Calculated properties

compound	space group	method	average electron effective mass [m_e]
triclinic ZnAgLiSiSe3Te	P1	optB88-vdW	0.15